Computed values

| formula | space group | case | theory | remark | result |
|---|---|---|---|---|---|
| Ca2Cu3Zn | P63/mmc | - | hybrid DFT (HSE06) | - | density of states within about 0.4 eV of the Fermi energy 0.431 states/eV per atom |
| hafnium zirconium tantalum sulfide Hf$_{2}$ZrTaS$_{8}$ | P2/m | - | HISS | - | density of states within about 0.4 eV of the Fermi energy 0.190 states/eV per atom |
| intermetallic MgHfPt$_{2}$Bi$_{2}$ | Fdd2 | niobium substitutional on hafnium, substitution level 1/4 | DFT-PBEsol | - | density of states within about 0.4 eV of the Fermi energy 0.213 states/eV per atom |
| 1T-NbTe2 | P-3m1 | Sn substituting for Te, 25% Sn | MS2 | - | density of states within about 0.4 eV of the Fermi energy 0.581 states/eV per atom |
| intermetallic Y$_{2}$IrRh | Fm$\bar{3}$m | nickel substitutional on iridium, substitution level 1/8 | DFT (r2SCAN) | - | density of states within about 0.4 eV of the Fermi energy 0.406 states/eV per atom |
| cadmium tin telluride CdSn$_{4}$Te$_{5}$ | I4/mmm | neutral vacancy on the tellurium sublattice (next to 1 Cd and 5 Sn), simulation box of 50 atoms | DFT-PBEsol | - | density of states within about 0.4 eV of the Fermi energy 0.218 states/eV per atom |
| silver gold indium antimonide Ag$_{2}$Au$_{6}$InSb | C2 | - | vdW-DF-cx | - | density of states within about 0.4 eV of the Fermi energy 0.264 states/eV per atom; ΔH$_{mix}$ relative to AgAu$_{3}$Sb (C2/c) and AgAu$_{3}$In (C2/c) -7.006 meV per atom |
| intermetallic Mg$_{3}$Au$_{2}$Zn$_{4}$ | C2/m | lithium substitutional on zinc (next to 2 Au, 6 Mg and 2 Zn), substitution level 1/16 | DFT (r2SCAN) | - | density of states within about 0.4 eV of the Fermi energy 0.286 states/eV per atom |
| NbSn3S7Se | P3m1 | Ga substituting for Sn (site 3 of 3), 1 in 9 | rVV10 | - | density of states within about 0.4 eV of the Fermi energy 0.440 states/eV per atom |
| TaW$_{3}$S$_{7}$Se | Pm | neutral selenium antisite on the sulfur site (site 2 of 7), simulation box of 24 atoms | HSE06+D3(BJ) | - | density of states within about 0.4 eV of the Fermi energy 0.201 states/eV per atom |
| intermetallic Ti$_{2}$Mo$_{2}$Rh | I4/mmm | hafnium substitutional on molybdenum, substitution level 1/10 | HSE12s | - | density of states within about 0.4 eV of the Fermi energy 0.404 states/eV per atom |
| La2PdSi3 | P6/mmm | - | optB88-vdW | - | density of states within about 0.4 eV of the Fermi energy 0.438 states/eV per atom |
| In$_{3}$B$_{3}$P$_{5}$As | P3m1 | cadmium substitutional on indium (site 2 of 3), substitution level 1/9 | HSE12s | - | density of states within about 0.4 eV of the Fermi energy 0.084 states/eV per atom |
| Ni$_{3}$PtSi$_{4}$Ge$_{4}$ | I4/mmm | - | hybrid DFT (HSE06) | - | density of states within about 0.4 eV of the Fermi energy 0.256 states/eV per atom |
| Ge$_{5}$Si$_{2}$C | Cmm2 | neutral copper at an interstitial site, simulation box of 32 atoms | HSE12s | - | density of states within about 0.4 eV of the Fermi energy 0.095 states/eV per atom |
| intermetallic Co$_{5}$Pd$_{3}$ | R3m | copper substitutional on cobalt (site 3 of 5), 5% Cu substitution | DFT-PBEsol | - | density of states within about 0.4 eV of the Fermi energy 1.114 states/eV per atom; spin polarization near the Fermi level -64.52 %; total magnetization of the cell 36.94 Bohr magnetons; largest atomic spin magnetic moment 1.949 Bohr magnetons |
| Hf$_{2}$Mo$_{2}$C$_{3}$Si | P3m1 | iron substitutional on molybdenum (site 3 of 4), 25% Fe substitution | HISS+SOC | - | density of states within about 0.4 eV of the Fermi energy 0.251 states/eV per atom |
| scandium niobium bismuth arsenide Sc$_{4}$Nb$_{4}$BiAs$_{3}$ | Amm2 | - | r2SCAN-L | - | density of states within about 0.4 eV of the Fermi energy 0.692 states/eV per atom |
| ScHfPd4Ga2 | P-6m2 | neutral O interstitial, 32-atom cell | DFT-PBEsol | - | density of states within about 0.4 eV of the Fermi energy 0.509 states/eV per atom |
| Y$_{4}$As$_{3}$Te | P6$_{3}$/mmc | - | hybrid DFT (HSE06) | - | density of states within about 0.4 eV of the Fermi energy 0.216 states/eV per atom |
| titanium tungsten palladium germanide Ti$_{2}$WPd$_{3}$Ge$_{3}$ | Amm2 | neutral vacancy on the palladium sublattice (site 1 of 2), simulation box of 36 atoms | AM05 | - | density of states within about 0.4 eV of the Fermi energy 0.742 states/eV per atom |
| hcp Co | P63/mmc | Al substituting for Co, 1 in 36 | DFT (r2SCAN) | - | density of states within about 0.4 eV of the Fermi energy 0.849 states/eV per atom; spin polarization near the Fermi level -66.20 %; largest atomic spin magnetic moment 1.847 Bohr magnetons |
| intermetallic TiCuAl$_{5}$ | R3m | tin substitutional on aluminum (site 4 of 5), substitution level 1/20 | vdW-DF3-opt2 | - | density of states within about 0.4 eV of the Fermi energy 0.587 states/eV per atom |
| intermetallic Au$_{4}$InSn$_{5}$ | C2/m | lithium substitutional on gold (next to 2 In and 4 Sn), substitution level 1/20 | hybrid DFT (HSE06) | - | density of states within about 0.4 eV of the Fermi energy 0.327 states/eV per atom |
| intermetallic PtCuZn$_{3}$Sn$_{2}$ | P6$_{3}$/mmc | - | DFT (r2SCAN) | - | density of states within about 0.4 eV of the Fermi energy 0.247 states/eV per atom |
| intermetallic Ta$_{5}$In | C2/m | zirconium substitutional on tantalum (site 1 of 3), substitution level 1/20 | hybrid DFT (HSE06) | - | density of states within about 0.4 eV of the Fermi energy 0.593 states/eV per atom |
| intermetallic Pd$_{2}$PtAu$_{7}$Ag | Cm | - | DFT (LDA) | - | density of states within about 0.4 eV of the Fermi energy 0.398 states/eV per atom |
| AmOBr | - | two-dimensional structure | PBEsol+U | doubtful | density of states within about 0.4 eV of the Fermi energy 0.001 states/eV per atom |
| molybdenum phosphide MoP | P3m1 | hafnium substitutional on molybdenum, substitution level 1/18 | DFT-PBEsol | - | density of states within about 0.4 eV of the Fermi energy 0.420 states/eV per atom |
| intermetallic Ba$_{5}$Al$_{6}$ | P$\bar{6}$m2 | - | rev-vdW-DF2 | - | density of states within about 0.4 eV of the Fermi energy 0.686 states/eV per atom |
| intermetallic VNi$_{2}$Zn | P4/mmm | neutral oxygen at an interstitial site, simulation box of 32 atoms | DFT-PBEsol | - | density of states within about 0.4 eV of the Fermi energy 0.748 states/eV per atom |
| Fe5Si3 | P63/mcm | Ni substituting for Fe (8-fold site), 1 in 20 | DFT-PBEsol | - | density of states within about 0.4 eV of the Fermi energy 0.893 states/eV per atom; spin polarization near the Fermi level -33.64 %; total magnetization of the cell 27.09 Bohr magnetons; largest atomic spin magnetic moment 1.690 Bohr magnetons |